DFT results

δ-Al3Ni2(11-20) surface (P-3m1, #164), 6.0 Å thick layer; PET-OMat-S (machine-learned potential); surface energy 1.6 J/m²
Zr3TaSi2(110) surface (Fmm2, #42), 4.5 Å thick layer; PET-MAD-S 1.6 (machine-learned potential); surface energy 2.1 J/m²
AuAg8(110) surface (I4/mmm, #139), 6.1 Å thick layer; r²SCAN+SOC (remark: doubtful: it includes the strain energy of another functional's geometry); surface energy 1.1 J/m²
PdTe5(100) surface (P2/m, #10), 15.3 Å thick layer; HSE (remark: doubtful: it includes the strain energy of another functional's geometry); surface energy 0.3 J/m²
Zr2TiNb2N5(110) surface (I4mm, #107), 8.8 Å thick layer; HSE (remark: doubtful: it includes the strain energy of another functional's geometry); surface energy 1.2 J/m²
CaZn3Al(100) surface (I4mm, #107), 8.3 Å thick layer; r²SCAN+D3(BJ); surface energy 1.2 J/m²
SrSn2Te3(010) surface (Immm, #71), 9.6 Å thick layer; MACE-MPA-0 (machine-learned potential); surface energy 0.2 J/m²
Zr5Cu2Al(100) surface (I4/mmm, #139), 10.7 Å thick layer; HSEsol (remark: doubtful: it includes the strain energy of another functional's geometry); surface energy 1.8 J/m²
MgZnTe2(001) surface (Pnma, #62), 11.5 Å thick layer; GGA-PBEsol; surface energy 0.3 J/m²
AuIn(001) surface (Cmcm, #63), 6.4 Å thick layer; HSE (remark: doubtful: it includes the strain energy of another functional's geometry); surface energy 0.8 J/m²
Co2Ge3(010) surface (C2/c, #15), 9.9 Å thick layer; GGA-PBEsol; surface energy 1.2 J/m²
Hf4ZrC2N3(110) surface (I4mm, #107), 9.1 Å thick layer; r²SCAN; surface energy 1.6 J/m²
MgFeF4(001) surface (C2/c, #15), 5.3 Å thick layer; r²SCAN; surface energy 0.7 J/m²
Y5ScCu4(110) surface (P4/mmm, #123), 7.3 Å thick layer; PET-OMat-S (machine-learned potential); surface energy 0.9 J/m²
Ca2Mg4Zn(0001) surface (R-3m, #166), 14.8 Å thick layer; HSE (remark: doubtful: it includes the strain energy of another functional's geometry); surface energy 0.6 J/m²
Ba3Ca(110) surface (P4/mmm, #123), 16.9 Å thick layer; optB88-vdW (remark: doubtful: it includes the strain energy of another functional's geometry); surface energy 0.4 J/m²
Zr2Pt2Ga(100) surface (C2/c, #15), 17.7 Å thick layer; r²SCAN+SOC (remark: doubtful: it includes the strain energy of another functional's geometry); surface energy 2.0 J/m²
MgRh3In2 (P4/mmm), (110) surface, 9.0 Å film; HSE (remark: doubtful: it includes the strain energy of another functional's geometry); surface energy 1.6 J/m²
RhCoAl2(110) surface (Fm-3m, #225), 16.4 Å thick layer; r²SCAN; surface energy 2.1 J/m²
Zr4GeSi(101) surface (P4/mcc, #124), 8.3 Å thick layer; GGA-PBEsol; surface energy 2.1 J/m²
CaZnIn4 (Cmcm), (110) surface, 8.6 Å film; r²SCAN; surface energy 0.6 J/m²
HfRhAs(10-10) surface (P-62m, #189), 17.2 Å thick layer; r²SCAN; surface energy 2.0 J/m²
Na2PtSe2 (Cmc21), (100) surface, 7.4 Å film; rev-vdW-DF2 (remark: doubtful: it includes the strain energy of another functional's geometry); surface energy 0.8 J/m²
CuZnAs(110) surface (F-43m, #216), 4.1 Å thick layer; LDA (remark: doubtful: it includes the strain energy of another functional's geometry); surface energy 0.7 J/m²
Ga5NAs4 (Imm2), (100) surface, 5.8 Å film; r²SCAN+SOC (remark: doubtful: it includes the strain energy of another functional's geometry); surface energy 0.7 J/m²
CdZn4Se4Te (R3m), (11-20) surface, 6.1 Å film; r²SCAN+SOC (remark: doubtful: it includes the strain energy of another functional's geometry); surface energy 0.3 J/m²
VCoSi(11-20) surface (R-3m, #166), 5.6 Å thick layer; SevenNet-0 (machine-learned potential); surface energy 2.0 J/m²
NpS2(001) surface (P4/nmm, #129), 22.4 Å thick layer; HSE (remark: doubtful: it includes the strain energy of another functional's geometry); surface energy 0.1 J/m²
MgCu6Zn6(10-11) surface (P6/mmm, #191), 3.8 Å thick layer; r²SCAN; surface energy 1.3 J/m²
Ag2In3Bi(110) surface (Fmm2, #42), 9.9 Å thick layer; r²SCAN; surface energy 0.5 J/m²
Ni3Fe(100) surface (P4/nmm, #129), 7.3 Å thick layer; r²SCAN+rVV10 (remark: doubtful: it includes the strain energy of another functional's geometry); surface energy 2.8 J/m²
LiCrSe2(11-20) surface (R-3m, #166), 3.7 Å thick layer; PBEsol+U+SOC (remark: doubtful: it includes the strain energy of another functional's geometry); surface energy 0.7 J/m²